Computed values

crystal  symmetry  case  theory  remark  result
tetragonal TiBaO3  -  interstitial Pt atom  DD-RSH-CAM  the perfect host is probably unstable at 0 K; a lower state may be missing; this method missed its lab check on levels  emission width at 300 K (electron capture at charge +3) 0.72 eV
the reaction WOF4* → WOF3* + F* on Si-terminated tetragonal WSi2(112) precovered with 5.6 I per nm²  -  1.24 nm² cell  rev-vdW-DF2  this method missed its lab check on clean surfaces' barriers; the layer has a lower arrangement that the search missed; the surface itself rearranges; the layer rearranges into a higher form than its reference, and a lower one may exist; may include a further rebuilding of the surface  energy of the transition state relative to the gas-phase reactant 0.67 eV
MgO  Fm-3m  substitutional Cu impurity at the Mg site, spin magnetic moments of 2 and 1 μB in charge states +1 and 0, respectively  HSE06 + one-dimensional multiphonon theory  other routes probably dominate; such values missed their lab check badly, and real capture can be far faster  direct multiphonon capture cross-section at 300 K (hole capture at charge 0) 1.8e-19 cm²; direct multiphonon capture cross-section at 150 K (hole capture at charge 0) 2.4e-19 cm²; direct multiphonon capture cross-section at 450 K (hole capture at charge 0) 1.4e-19 cm²; direct multiphonon capture coefficient at 300 K (hole capture at charge 0) 1.4e-12 cm³/s; activation energy of the capture cross-section near 300 K (hole capture at charge 0) -0.01 eV
In-Ga-Zn oxide (amorphous, 2:1:3 metal atomic ratio)  -  O atom (bonded to 2 In and 2 Zn at 1.94 to 2.28 Å), melt-quench model no. 4, without defects  HSE06 on r2SCAN geometries  such values missed their lab check; a learned potential made the glass  quadrupole coupling C_Q of ¹⁷O 2.48 MHz
α-cristobalite SiO2(101) with 4.9 single silanols per nm²  -  band of the O-H stretch of hydrogen-bonded OH bonded to Si (one mode per cell) at the reacting site after the step B-O-H* + Hf(NMe2)4 → B-O-Hf(NMe2)3* + HNMe2 (earlier: BCl3 binds at O-H and loses Cl as HCl, then H2O replaces the grafted group's Cl with OH, releasing HCl (twice)), 1.6 nm² cell  rev-vdW-DF2  the product may have lower forms  mean length of the stretching bonds 0.991 Å
Ge(111) with a monolayer of H (one on each outermost Ge atom)  -  etch step (*Ge)2GeF2 + HF(g) + H2O(g) → (*Ge)GeF3 + *GeH + H2O(g) (HF breaking the Ge-Ge back bond, with H2O as the proton's relay; once the site has reacted with 1 HF), computational cell spanning 1.25 nm² in the surface plane  r2SCAN+rVV10  its k-points omit Γ, so the gap may be too wide  highest occupied level of the slab (before the step, relative to vacuum) -5.20 eV; lowest unoccupied level of the slab (before the step, relative to vacuum) -3.65 eV; highest occupied level of the slab (after the step, with any gaseous product gone, relative to vacuum) -5.45 eV
an O vacancy near the interface of GeO2 on Ge(001)  -  0.4 Å into the amorphous GeO2 from interface 1, at a site bonded to 2 Ge  hybrid DFT (HSE06)  one site in one model; one charge is only metastable; this method missed its lab check; includes rebonding  vertical level above valence band of Ge (charge -1 to 0) 0.14 eV; relaxation energy after the vertical transition (charge -1 to 0) 0.86 eV; mass-weighted displacement ΔQ between the charge states (0/-1) 14.6 amu^½ Å
Nb adatom on a free-standing 1T-SnS2 monolayer containing a single top-layer S vacancy  -  -  RPBE on r2SCAN+rVV10 geometries  not checked against measurements; may not be converged  barrier to pass through the sheet from its deepest site 2.77 eV
zincblende ZnO with 12.5% Y and 6.25% charge-compensating vacancies on the cation sublattice  -  zero pressure, one Zn39Y6O48 SQS  r2SCAN+rVV10  not checked against measurements  lattice constant a 4.554 Å
grain-boundary diffusion of Cl along the Σ11 (113)[1-10] symmetric tilt boundary of fcc Rh  -  -  RPBE  the same calculation in r2SCAN missed its lab check  energy of the substitutional Cl above the most stable state of Cl there 0.00 eV; energy of the pair of substitutional Cl and a vacancy on Rh sites above the most stable state of Cl there 0.46 eV; energy of the Cl interstitial or interstitialcy above the most stable state of Cl there 1.64 eV
N2O over W(110) half covered by a (2×1) O adlayer in threefold hollows  -  associative (non-dissociative) adsorption at 0.88 nm⁻²  rev-vdW-DF2  not checked against measurements; at best metastable, as a reacted form is lower in r2SCAN+rVV10  adsorption energy (negative if bound) -1.19 eV
HfN  Fm-3m  substitutional Rh impurity at the N site  PBEsol on r2SCAN geometries  not checked against measurements  solution energy (against bulk Rh and N2) 6.35 eV
OH-terminated anatase TiO2(001) (4.7 terminal OH nm⁻²)  -  reacted SiMe3(NEt2) (turned into C7H20NSi (with H from the slab, with no bond to the surface)), surface coverage 0.78 nm⁻²  r2SCAN on r2SCAN+rVV10 geometries  the real surface's full reconstruction is left out; other products may be lower  shift of the vacuum level by the adsorbate (relative to the adsorbate-free surface) -1.72 eV
gas-phase conversion of Hf(OH)I3 to Hf(OH)2I2 via protonolysis by H2O with release of HI  -  -  r2SCAN-D4//ωB97X-D3(BJ)  the same calculation in ωB97M-V missed its lab check on activation energies  activation enthalpy at 298 K (from separated reactants, singlet path) 12.2 kJ/mol
amorphous Si3N4 with 4.3 F and 4.3 NH per nm²  -  etch step H(g) → H (on the site's neighbour N), with the surface's Si-N parted (the first reaction of H• near the Si-N back bond of (*N)2SiF2; once the site has reacted with 1 HF), near the site: one N that starts bonded to Si at 1.72, Si at 1.74 and Si at 1.77 Å, 1.16 nm² cell  rev-vdW-DF2//r2SCAN+rVV10  r2SCAN+rVV10 missed its lab check on barriers; another bond may react more easily; its edge-sharing tetrahedra may be unusually reactive; one patch of a glass that a learned potential made; one site of one small amorphous model; semilocal DFT tends to lower or remove radicals' barriers; the surface is metastable, as it has a lower form  activation barrier (from the adsorbed state) 0.40 eV; transition-state energy (relative to the separated reactants) 0.29 eV; reverse barrier 0.68 eV; overall barrier (largest rise from any state to a later one) 0.40 eV
CH3OH* → CH3* + OH* on CH2CHCH2-precovered Mo(110) (2.7 CH2CHCH2/nm²)  -  1.12 nm² of surface per periodic cell  rev-vdW-DF2  this method missed its lab check on clean surfaces' barriers; any barrier to entering the layer is left out; only an estimate, as no saddle converged  energy of the transition state relative to the gas-phase reactant 0.26 eV
single Pb atom on freestanding 1H-MoSe2 monolayer with one Se vacancy in the top Se layer  -  -  rev-vdW-DF2 on r2SCAN+rVV10 geometries  the same calculation in r2SCAN+rVV10 missed its lab check  energy relative to an adatom on the pristine sheet (at its deepest site) -2.20 eV; energy relative to an adatom on the pristine sheet (at the transition state for passing through) 4.17 eV
Si–F group in place of an Si–O• dangling bond near the interface of amorphous SiO2 on monolayer MoS2  -  distance from interface 1 into the amorphous SiO2: 0.5 Å  r2SCAN+rVV10  one site in one model; not checked against measurements  passivation reaction energy (negative if exothermic) exchanging atoms with F2 molecules and O2 molecules (Fermi level at mid-gap of monolayer MoS2) -3.13 eV
HfZrO4  Pc  Mg on Hf's site next to Sc on Hf's site, polar orthorhombic phase, Hf and Zr in alternate (001) planes, charge -1, atom: O with 1 O at 1.50 Å, 1 Sc at 2.17 Å, 1 Mg at 2.29 Å and 2 Zr at 2.31 to 2.85 Å, 2.2 Å from the defect  DFT (r2SCAN)  -  Bader charge of O (ground state) -0.78 e; change in the Bader charge of O (from the perfect crystal) 0.54 e
HfO2  Pca21  Sr on Hf's site, charge -1, spin 1/2, about C1 symmetry, nucleus: Hf with 7 O at 2.02 to 2.27 Å, 4.0 Å from the atom with the most spin  r2SCAN on HSE06 geometries  this charge is never the stable one; the electron may be partly the host's own  net spin on the atom (in its Voronoi cell) 0.008 electrons
body-centered tetragonal NbO2  I4_1/a  substitutional C impurity at the O site, 16f site, 3-fold Nb coordination, ⟨d⟩ = 2.04 Å  DD-RSH-CAM  -  distance from the C atom to its nearest neighbour, Nb (charge 0) 1.93 Å; displacement of the C atom from the lattice site (charge 0) 0.17 Å; distance from the C atom to its nearest neighbour, Nb (charge -1) 1.95 Å; displacement of the C atom from the lattice site (charge -1) 0.15 Å; distance from the C atom to its nearest neighbour, Nb (charge -2) 1.91 Å; displacement of the C atom from the lattice site (charge -2) 0.23 Å
Si28B24N54C8H10 model of amorphous SiBCN with 8 at.% hydrogen  -  reaction B-N + HBr → B-Br + H-N of one molecule with one B-N bond, at one 1.44 Å bond picked as typical, with the attacked B bonded to 2 N and 1 C, and the leaving N to 2 B and 1 Si at angles of 98° and 129° to the bond, at the transition state  r2SCAN+rVV10  the glass is a bond-switching model; the attacked bond doesn't fully break  Bader charge of the attacked B 2.06 e; Bader charge of the leaving N -2.19 e; Bader charge of the molecule's Br -0.28 e; Bader charge of the transferred H 0.26 e
polar orthorhombic (Pca21) Hf0.5Zr0.5O2 with La on 6.25% of the cation sites and Ta on 6.25% of the cation sites  -  (001) thin film, 0% epitaxial strain, one Hf14Zr14La2Ta2O64 SQS supercell, lowest unconstrained path found for ferroelectric switching of 32 f.u.  DFT (PBEsol)  not checked against measurements; its saddle is one of uniform reversal  switching barrier 30.4 meV per formula unit
4H-SiC  P6_3mc  substitutional Be impurity at the C site, 4H polytype, charge +1, spin 3/2, on the quasi-cubic site of C, about C3v symmetry, nucleus: Si with 4 C at 1.87 to 1.89 Å, 4.79 Å from the atom with the most spin, mean of 6 alike  hybrid DFT (HSE06)  this charge is never the stable one; the isotropic part lacks core polarization  isotropic ²⁹Si hyperfine coupling a -2.82 MHz; axial ²⁹Si hyperfine coupling b (A∥ = a + 2b) -0.93 MHz
the aqueous oxidation of the Ge-Se bond of GeH2(OH)-SeGeH3 (a cluster model of GeSe) by H2O2  -  3 further explicit waters, etchant at 1 mol/L, multistep oxidation  ωB97M-V/SMD//B3LYP-D4  this method missed its lab check; probably too high, as this functional overestimates saddles with a long O-O bond  electronic energy of the first transition state relative to the separated reactants (Se-O forms, O-O breaks and 2 H transfers) 92.5 kJ/mol
perfect fcc lattice of iridium  -  tensile test along the (210) normal at 0 K with fixed in-plane lattice parameters and no shear, slip prevented by using the smallest cell, tension taken as positive  DFT (PBEsol)  -  normal stress (at 0% strain) -0.2 GPa; normal stress (at 3% strain) 18.1 GPa; normal stress (at 6% strain) 31.7 GPa; normal stress (at 9% strain) 41.2 GPa; normal stress (at 12% strain) 47.1 GPa; normal stress (at 15% strain) 49.8 GPa
hexagonal GaN (P63mc) in which Y substitutes for 1.39% of the Ga (dopant concentration 6.1×10²⁰ cm⁻³)  -  neutral dopants on a regular lattice, r2SCAN cell of the dopant-free crystal, SOC off  DFT (r2SCAN)  the same calculation in HSE06 missed its lab check  calculated change in the band gap on doping (between the host-like band edges) 0.046 eV
BPSG (Si28B6P4O75 model, Si:B:P = 14:3:2)  -  reaction Si-O + H2S → Si-SH + H-O of one molecule with one Si-O bond, avg. over 3 typical bond sites  r2SCAN on r2SCAN+rVV10 geometries  barely checked against measurements; the glass is a bond-switching model; probably about 0.2 eV too low, to judge by coupled cluster on molecules  transition-state energy (relative to the free gas and the empty glass) 2.54 eV; activation barrier (from the molecule's lowest state beside the bond) 2.01 eV
near-interface Ge dangling bond with three Ge back-bonds at HfO2/Ge(001)  -  0.6 Å into the Ge from interface 1, the upper (001) face of Ge against HfO2, total charge 0, reaction: Ge-H → bare Ge + H in a nearby bond  HSE06 + transition-state theory with a kT/h prefactor  one path at one site in one model; a route with other bond changes is lower; the bonds that change differ from those named; not checked against measurements  log10 of the zero-point-corrected forward rate per second (at 125 °C) -10.8; log10 of the zero-point-corrected forward rate per second (at 400 °C) -0.9; log10 of the zero-point-corrected reverse rate per second (at 125 °C) 4.1; log10 of the zero-point-corrected reverse rate per second (at 400 °C) 7.9
reaction HI* → H* + I* on Si-terminated NiSi2(111) precovered with 6.9 I per nm²  -  1.15 nm² of surface per periodic cell  harmonic transition-state theory on RPBE//rev-vdW-DF2  -  log10 of the backward rate constant in s⁻¹ (300 °C, per site at unit coverages) 3.2
hydroxylated (1-102) surface of α-Al2O3 at OH coverages of 4.1 nm⁻² (terminal) and 4.1 nm⁻² (bridging)  -  band of the O-H stretch of OH bonded to Al and Hf (the higher in wavenumber of 2 such; one mode per cell) at the reacting site after the step O-H* + HfCl4 → O-HfCl3* + HCl, cell covering 1.2 square nanometres  DFT (PBEsol)  such values missed their lab check in r2SCAN+rVV10; the product may have lower forms  harmonic wavenumber 3705 cm-1
α-AlF3(01-12) at its sixfold site  -  ligand transfer F* + AlCl(CH3)2 → CH3* + AlFCl(CH3), which hands CH3 to a top Al atom (originally bonded to 6 F; already with 2 CH3 in place of as many F), 1.92 nm² cell  HSE06-D3(BJ)//r2SCAN+rVV10  not checked against measurements; other bonds change too  reaction energy (from the separated reactants to the separated products) 0.72 eV; reaction energy (from the separated reactants to the adsorbed products, before desorption) -1.55 eV; desorption energy of the gaseous product 2.27 eV